DFT results

Formula & Space group & Case & Theory & Remark & Result \\
\hline
La-Hg compound LaHg2 & No. 191 & (11-20) facet, t_film = 7.5 Å & GGA-PBEsol & - & vacuum work function 3.87 eV \\
CdSn5Se6 & C2/m & (010) surface, 18.8 Å film & LAK & doubtful: it includes the strain energy of another functional's geometry & specific surface energy 0.17 J/m² \\
MgLa2CBi & No. 123 & Sn-for-Mg substitution, sublattice concentration 1/6 & HSE06 & doubtful & substitutional energy 0.70 eV \\
Fe-Ni compound Fe4Ni5 & No. 139 & (100) facet, t_film = 7.5 Å & HSE06 & - & calculated band gap 0.00 eV \\
NbCo3Ni3Al & Amm2 & Sn substituting for Al, 1 in 4 & HSE06 & doubtful: the cells may be in different spin or electronic states, so their differences needn't come from the stated change & substitutional energy 0.90 eV \\
Zn3Hg5Se4Te4 & P1 & - & Stillinger-Weber (force field) & - & vt (polycrystal) 1.638 km/s; Debye temperature ΘD from the average sound velocity 178.7 K \\
ordered Ta1.75Nb0.25C & No. 156 & N-for-C substitution (site 4 of 4), sublattice concentration 1/16 & GGA-PBEsol & doubtful & substitutional energy -1.04 eV \\
URuB4 (uranium ruthenium boride) & No. 65 & (010) facet, t_film = 4.7 Å & PBEsol+SOC & - & DOS near EF (about ±0.2 eV) 1.111 states/eV per atom \\
Pd3S4 & Fd-3m & - & AM05 & - & DOS near EF (about ±0.4 eV) 0.454 states/eV per atom \\
Ga2Al5N7 (gallium aluminum nitride) & No. 12 & - & r²SCAN & - & volume 8.6 Å^3/atom \\
MgY2Rh & P4/mmm & Cu substituting for Mg, 1 in 8 & HSE06 & - & substitutional energy 0.20 eV \\
CsMg2Cd2As3 (cesium magnesium cadmium arsenide) & No. 47 & Al-for-Cd substitution, sublattice concentration 1/8 & PET-OMat-S (machine-learned potential) & - & substitutional energy -0.16 eV \\
(010)-oriented ordered AlAs0.5Sb0.5 surface & No. 26 & t_film = 21.7 Å & HSE06 & - & calculated band gap 1.31 eV \\
Li-Mg-Al compound Li3MgAl4 & No. 115 & Cd-for-Li substitution (14-fold site), sublattice concentration 1/12 & r²SCAN & doubtful: it includes the strain energy of another functional's geometry & substitutional energy 0.89 eV \\
Ti-Rh-Al compound Ti6Rh7Al16 & No. 225 & neutral interstitial Mg, 29 atoms per supercell & r²SCAN & - & DOS near EF (about ±0.4 eV) 0.463 states/eV per atom \\
D022 VPd3 & I4/mmm & (100) surface, 5.7 Å film & GGA-PBEsol & not the ground state & specific surface energy 2.25 J/m² \\
CoC4N2H4Cl2 & - & neutral C on the Cl site in a sheet, vs. pure elements, 26 atoms/cell & LDA & doubtful: it includes the strain energy of another functional's geometry & defect formation enthalpy ΔHf 4.10 eV \\
KCrS2 (potassium chromium sulfide) & No. 164 & (10-10) facet, t_film = 12.4 Å & WC+U & doubtful: it includes the strain energy of another functional's geometry & specific surface energy 0.52 J/m² \\
(110)-oriented Heusler ScPd2Sn surface & No. 225 & t_film = 6.9 Å & r²SCAN & - & specific surface energy 1.20 J/m² \\
Sn2Si9C & No. 156 & neutral missing Si atom (site 1 of 9), vs. pure elements, 36 atoms/cell & r2SCAN+SOC & doubtful: a label or description may not fit the structure that was computed & defect formation enthalpy ΔHf 1.13 eV \\
CaSnO3 (calcium tin oxide) & No. 148 & (10-11) facet, t_film = 9.1 Å & GGA-PBEsol & - & electron affinity χ 2.87 eV \\
CoPd2PtSe6 (cobalt palladium platinum selenide) & No. 148 & - & HSE06 & - & formation energy per atom -0.26 eV/atom \\
ordered Cd0.4Zn0.6Te & No. 8 & Al-for-Cd substitution (site 2 of 2), sublattice concentration 1/6 & PET-OMat-S (machine-learned potential) & - & substitutional energy 0.46 eV \\
BaSi2 (barium silicide) & No. 191 & Cs-for-Ba substitution, 12.5% Cs-doped & r²SCAN & - & DOS near EF (about ±0.4 eV) 0.490 states/eV per atom \\
Au2Cu2Sn & P4/mbm & (100) surface, 10.4 Å film & r²SCAN & - & calculated band gap 0.00 eV \\
Sc-Cr-Pd compound ScCr2Pd9 & No. 123 & neutral Cr on the Pd site (site 3 of 4), 48 atoms per supercell & GGA-PBEsol & not the ground state & DOS near EF (about ±0.4 eV) 0.987 states/eV per atom; spin polarisation near the Fermi level 49.09 %; total magnetization of the cell 25.06 Bohr magnetons; maximum atom-resolved spin moment 2.874 Bohr magnetons \\
BaSrPd2P2 (barium strontium palladium phosphide) & No. 164 & (11-20) facet, t_film = 6.2 Å & mBEEF & - & DOS near EF (about ±0.2 eV) 0.738 states/eV per atom \\
Mg-Sc-Cu compound Mg2ScCu & No. 12 & Li-for-Mg substitution (12-fold site), sublattice concentration 1/16 & MACE-MPA-0 (machine-learned potential) & - & substitutional energy 0.26 eV \\
Sc-Ru-Sn compound Sc6Ru5Sn & No. 71 & (001) facet, t_film = 6.8 Å & HSE06 & - & calculated band gap 0.00 eV \\
Be2Y2SiO7 & P-421m & (100) surface, 10.9 Å film & HSE06 & - & ionisation energy 6.81 eV \\
(101)-oriented RaAgPoF surface & No. 129 & t_film = 8.4 Å & GGA-PBEsol & - & ionisation energy 2.57 eV \\
Ca3NTe & No. 221 & neutral missing Ca atom, 40 atoms per supercell & r2SCAN-L & - & DOS near EF (about ±0.4 eV) 0.327 states/eV per atom \\